First-principles data

hydroxylated monoclinic ZrO2(-111), with 4.5 bridging OH per nm², reaction O-H* + HfCl4 → O-HfCl3* + HCl at a full inhibitor layer of trimethoxy(propyl)silane (bound by Si(nPr)(OMe)3 + H* → SiC5H13O2* + CH4O; 2.3 per nm²), less one molecule per cell,, 1.33 nm² cell, gas at 10 Pa by transition-state theory on r2SCAN+rVV10 (remark: not checked against measurements; with estimated vibrations) -> Arrhenius activation energy of desorption of the gaseous product (250 °C) 0.39 eV, log10 of the prefactor of desorption of the gaseous product in s⁻¹ (250 °C) 15.2, log10 of the rate constant of desorption of the gaseous product in s⁻¹ (250 °C) 11.4
OH-terminated amorphous SiO2 (4.1 OH nm⁻²), reaction O-H* + HfCp2Cl2 → O-Hf(C5H5)2Cl* + HCl (HfCp2Cl2 = dichlorobis(cyclopentadienyl)hafnium) at a full inhibitor layer of bis(dimethylamino)dimethylsilane (bound by SiMe2(NMe2)2 + H* → SiC4H12N* + C2H7N; 2.1 per nm²), A = 1.45 nm² per cell by HSE06-D3(BJ)//r2SCAN+rVV10 (remark: not checked against measurements; an unconfirmed saddle; one patch of a glass that a learned potential made; the slab has a lower form) -> transition-state energy (relative to the separated reactants) 0.95 eV, activation barrier (from the adsorbed state) 1.90 eV, shift of the transition-state energy by the inhibitor (inhibited less uninhibited surface, each at its best site) 1.41 eV
gaseous SiMe3(NMe2), name: (dimethylamino)trimethylsilane (DMATMS) by ωB97X-D3(BJ) -> Hirshfeld charge on the Si atom 0.41 e, Hirshfeld charge on each methyl ligand -0.09 e, Hirshfeld charge on the dimethylamido ligand -0.12 e
the reaction Ta(NH3)Br5* → Ta(NH2)Br5* + H* on N-terminated ε-TaN(10-11) by optB88-vdW//rev-vdW-DF2 (remark: the same calculation in rev-vdW-DF2 missed its lab check) -> activation barrier from the adsorbed reactant 0.36 eV
TaF5 adsorbate on dimerized Si0.5Ge0.5(100), 2×1 reconstruction, every dimer atom carrying exactly one H, not dissociated, surface concentration 0.82E14 cm-2 by HSE06-D3//r2SCAN+rVV10 (remark: not checked against measurements; one random arrangement of the alloy; counts from the monomer, though the vapour can be largely dimers) -> adsorption energy (negative if bound) -0.67 eV
Si32P4O74 supercell representing PSG with Si/P = 8, reaction Si-O + HF → Si-F + H-O of one molecule with one Si-O bond, single typical site: bond length 1.6 Å, Si under attack with 4 O neighbors, departing O with 2 Si neighbors and a bond angle of 156° by r2SCAN+rVV10 (remark: this method missed its lab check on reaction energies; the glass is a bond-switching model) -> reaction energy (from the free gas and the empty glass, negative if favourable) 0.06 eV
gaseous NO, name: nitric oxide by PBE0-D3(BJ)//ωB97X-D3(BJ) (remark: this method's mean absolute error is over its lab check's limit) -> adiabatic electron affinity 0.20 eV
cyclo[CH(CH2CH3)CH2CH2CH2CH2]* → cyclo[C(CH2CH3)CH2CH2CH2CH2]* + H* on Rh(111) by harmonic transition-state theory on RPBE//rev-vdW-DF2 -> log10 of the backward rate constant in s⁻¹ (300 °C, per site at unit coverages) 6.5, log10 of the reaction probability per collision from the gas (300 °C) -18.5
the gas-phase reaction InMe2(OiPr) + HF → InMeF(OiPr) + CH4 by r2SCAN-D4//PBE0-D3(BJ) (remark: not checked against measurements; the barrier from the reactants' complex may be much higher) -> activation enthalpy at 298 K (one step, from separated reactants) 2.0 kJ/mol
asymmetric 35.4° grain boundary (1 -4 1)/(-11 -4 5) (Σ27) in CsCl-type RhAl by r2SCAN -> radius of the largest interstitial hole, to the nearest nucleus 2.10 Å
BP in F-43m, undissociated screw dislocation, 1/2⟨110⟩ dislocation, line along ⟨110⟩, most stable core structure found, dipole array with a core–core distance of 16 Å by r2SCAN (remark: not checked against measurements) -> prelogarithmic elastic factor 0.862 eV/Å, excess volume per unit length 2.6 Å³/Å
clean Si(001)-2×1, reaction GeH4(g) → GeH3* + H* (dissociative adsorption) at neighbouring atoms of two dimers in one row (bare Si and bare Si), 2.36 nm² cell by HSE06-D3(BJ)//r2SCAN+rVV10 (remark: r2SCAN+rVV10 missed its lab check on barriers; other bonds change too; the product isn't quite the equation's) -> reverse barrier 1.71 eV
otherwise H-covered 4H-SiC(11-20), band of the C-Si stretch of SiH3 bonded to C (mixed with the motion of the slab's own bonds; one mode per cell) at the reacting site after the step SiH4(g) → SiH3* + H* (at two bonded surface atoms (bare Si and bare C)), 1.1 nm² cell by rev-vdW-DF2 (remark: the product may have lower forms) -> mean length of the stretching bonds 1.920 Å
fully passivated Ge(100)-2×1 with one OH on each dimer atom along one side of the row and one H on each along the other, band of the Hf-Cl stretch of Cl bonded to Hf (the lower in wavenumber of 2 such; one mode per cell) at the reacting site after the step O-H* + HfCl4 → O-HfCl3* + HCl, in-plane cell area of 1.3 nm² by PBEsol (remark: not checked against measurements; the product may have lower forms; rough, from few k-points) -> infrared intensity (per cell, summed over both in-plane directions) 110 km/mol
reaction ZnClI(g) + e⁻ → ZnCl⁺(g) + I(g) + 2e⁻ by r2SCAN-D4//ωB97X-D3(BJ) (remark: not checked against measurements) -> thermochemical threshold energy at 0 K 12.37 eV
the first transition state in the aqueous cleavage of the Si-O bond of Si(OSiH3)(OH)2-OSiH3 (a cluster model of SiO2) by water (helped by acetic acid), 3 further explicit waters, etchant at 1 mol/L, associative path; at this point: Si-O forms by ωB97M-V/SMD//B3LYP-D4 -> Si-O Wiberg bond order (bond to the leaving group) 0.60, intrinsic atomic orbital charge on the central Si 1.89 e, intrinsic atomic orbital charge on the leaving O -1.00 e, Si-O Wiberg bond order (forming bond) 0.23
WHF5* + H* → WF5* + H2* step on the (110) surface of W by rev-vdW-DF2 (remark: this method puts whole depositions too far uphill) -> reaction energy (each species adsorbed separately) -0.15 eV
VSi2 in P6222, randomly placed Si atoms on V sites, 5.8 per 100 lattice sites, or 17% of the V sites by PBEsol -> density of states at the Fermi level 0.46 states/(eV atom)
aqueous oxidation of the Si-H bond of Si(SiH3)3-H (a cluster model of silicon) by H2O2 with HF, concerted oxidation pathway, 3 extra explicit waters, 1 mol L⁻¹ pre-associated etchant by ωB97M-V/C-PCM//B3LYP-D4 (remark: this method missed its lab check; probably too high, as this functional overestimates saddles with a long O-O bond) -> Gibbs energy of the transition state relative to the separated reactants (Si-O forms, H-O forms, Si-H breaks, O-O breaks and 4 H transfers, 25 °C) 168.7 kJ/mol
flake-C13 adsorbed on Ru(10-15), flake-C13: three fused rings of six bare carbon atoms, around one that they share by rev-vdW-DF2 -> shortest bond from adsorbate C to surface Ru 1.94 Å, longest C-C bond length within the adsorbate 1.50 Å
gas-phase reaction MoCl5 + HF → MoFCl4 + HCl by transition-state theory on r2SCAN-D4//PBE0-D3(BJ) (remark: not checked against measurements; the barrier from the reactants' complex may be much higher) -> log10 of the rate per molecule in s⁻¹ under 100 Pa of the co-reactant (200 °C) 2.0, log10 of the rate per molecule in s⁻¹ under 100 Pa of the co-reactant (300 °C) 2.2, log10 of the rate per molecule in s⁻¹ under 100 Pa of the co-reactant (400 °C) 2.3
2H-WSe2 in P63/mmc, interstitial N by HSE06 -> distance from the N atom to its nearest neighbour, Se (charge +1) 1.84 Å, distance from the N atom to its nearest neighbour, Se (charge -1) 1.87 Å
Heusler LuPd2In, at the r2SCAN equilibrium geometry by r2SCAN -> mean Fermi velocity 8.16 ×10⁵ m/s
wurtzite GaN with Zn on 8.33% of the cation sites and Ta on 4.17% of the cation sites, stress-free, one quasi-random Ga42Zn4Ta2N48 cell by LDA (remark: not checked against measurements) -> static permittivity perpendicular to c (at fixed strain) 10.29, static permittivity along c (at fixed strain) 11.41
gaseous HfCp(OH)3⁺, doublet, cation of: (cyclopentadienyl)trihydroxohafnium by ωB97X-D3(BJ) -> Hirshfeld charge on the Hf atom 0.84 e, Hirshfeld charge on the cyclopentadienyl ligand 0.61 e, Hirshfeld charge on each hydroxo ligand -0.15 e, Hirshfeld spin population on the Hf atom 0.04, Hirshfeld spin population on the cyclopentadienyl ligand 0.88, lowest Hirshfeld spin population on one hydroxo ligand 0.00
NiSi(1 1 0) surface in Pnma, outer planes as cut: Si/Si/Ni2/Si at depths of 0.0/0.4/0.9/1.4 Å, axes: 5.2 × 3.4 × 5.6 Å by RPBE//rev-vdW-DF2 (remark: not checked against measurements) -> work function 4.48 eV [experiment: NiSi (Pnma): work function = 4.82 eV]
amorphous In-Ga oxide (In:Ga = 1:5), In atom (bonded to 6 O at 2.07 to 2.39 Å), defect-free, quenched sample 2 by r2SCAN (remark: such values missed their lab check, which had only other elements; a learned potential made the glass) -> quadrupole coupling C_Q of ¹¹⁵In 244 MHz, field-gradient asymmetry η 0.86
neutral Rh atom interacting with a neutral Lu atom in vacuum, lowest electronic state found, interaction energy divided by the bare nuclear Coulomb repulsion by scalar-relativistic r2SCAN (remark: not checked against measurements) -> screening function (0.35 Å apart) 0.0808, screening function (0.4 Å apart) 0.0631, screening function (0.45 Å apart) 0.0494, screening function (0.5 Å apart) 0.0385, screening function (0.6 Å apart) 0.0243, screening function (0.7 Å apart) 0.0160
Ga-doped wurtzite AlN with Ga on 83.3% of cation sites, stress-free, Ga40Al8N48 SQS supercell, one configuration by LDA -> longitudinal sound speed along c at open circuit 8.46 km/s
C2* on TiSi2(131) (C54 phase, Si/Ti termination, cell with a < b < c) by RPBE//rev-vdW-DF2 (remark: the same calculation in rev-vdW-DF2 missed its lab check) -> formation energy (against CH4(g) and H2(g)) 3.46 eV
substitutional N at the O site in amorphous InGaZnO4 quenched at 270 K/ps by DD-PBE0 (remark: a learned potential made the glass; not checked against measurements, and a related check on crystals missed; a single hole may be bound too weakly) -> standard deviation over sites of the effective correlation energy U 0.55 eV
amorphous mixed oxide of indium, gallium and zinc in the atomic proportions 1:1:4, O atom (bonded to 2 In and 2 Zn; 3.70 Å from the defect) at interstitial H (charge -1; as a hydroxyl; nearest metals Zn at 2.4 Å, Zn at 2.5 Å, Ga at 2.5 Å, Ga at 2.8 Å and In at 3.2 Å) by HSE06 on r2SCAN geometries (remark: such values missed their lab check; a learned potential made the glass; it may ionize in a larger cell; metals trap two of the electrons, and in HSE06 such forms are almost never as stable as charge +1; includes a lasting rearrangement of the glass; the sign means little, as η is near 1) -> quadrupole coupling C_Q of ¹⁷O -2.64 MHz